Simulation summary

crystal	system	method	remark	result
the reaction Al(iPr-amd)(CH3)2* → Al(iPr-amd)(CH3)* + CH3* on Al/Cu-terminated η2-CuAl(001) (axes b < c < a)	iPr-amd: N,N'-diisopropylacetamidinate	rev-vdW-DF2	this method puts whole depositions too far uphill	ΔEr (each adsorbed species calculated separately) -0.97 eV
F-terminated Si₀.₅Ge₀.₅(100)-(2×1) with one F per dimer atom	etch step (*Ge)(*Si)GeF2 + F2(g) → (*Ge)GeF3 + *SiF (F2 breaking the Ge-Si back bond; once the site has reacted with 1 F2), the Ge whose 2.40 Å bond is severed, initially bonded to F (1.72, 1.78 Å), Si (2.40 Å) and Ge (2.43 Å), simulation cell of 1.22 nm²	rev-vdW-DF2//r2SCAN+rVV10	not checked against measurements; one random arrangement of the alloy	ΔE_rxn (separated reactants → product, best site found) -6.43 eV
reaction Ir(cyclo[CCH2CH2CHCHCH2CH2CH])(MeCp)* → Ir(MeCp)* + cyclo[CCH2CH2CHCHCH2CH2CH]* on Ir(111) precovered with 3.7 N per nm²	supercell area of 1.61 nm²	r2SCAN+rVV10//rev-vdW-DF2	this method puts whole depositions too far uphill; an adsorbate's ring lies on the surface, and has nearly left its metal	ΔEr (each adsorbed species calculated separately) -0.34 eV
reaction Ti(N(CH3)2)2(NH3)(Cp)* → Ti(HN(CH3)2)(N(CH3)2)(NH2)(Cp)* on N/Ti-terminated TiN(100)	-	rev-vdW-DF2	this method puts whole depositions too far uphill	ΔEr (each adsorbed species calculated separately) -0.12 eV
bond-breaking step CH₃CH(CH₃)NC(CH₃)NC(CH₃)CH₃* → CH₃CH(CH₃)NC(CH₃)N* + CH₃CCH₃* on the Al/Cu-terminated (101) slab of θ-CuAl₂	-	r2SCAN+rVV10//rev-vdW-DF2	not checked against measurements	ΔEr (each adsorbed species calculated separately) -0.16 eV
Zr(CH₃)₂* → Zr(CH₂)(CH₃)* + H* over the clean Al-terminated D023-ZrAl₃(110) surface	-	r2SCAN+rVV10//rev-vdW-DF2	this method puts whole depositions too far uphill	ΔEr (each adsorbed species calculated separately) 0.13 eV
α-AlF₃(011̄2) with an added AlF₃ monomer	ligand transfer F* + TiCl4 → Cl* + TiFCl3, which hands Cl to the added Al atom (originally bonded to 5 F; already with 2 Cl in place of as many F), 1.92 nm² supercell	ωB97M-V//r2SCAN+rVV10	not checked against measurements; other bonds change too; the product has a lower form	overall reaction energy, separated reactants to separated products 0.82 eV; energy change on desorption of the gaseous product 2.03 eV
SiH₂F* ⟶ SiH₂* + F* on the Si-terminated ZrSi₂(021) surface (c < a < b)	-	RPBE//rev-vdW-DF2	not checked against measurements	ΔEr (each adsorbed species calculated separately) -0.04 eV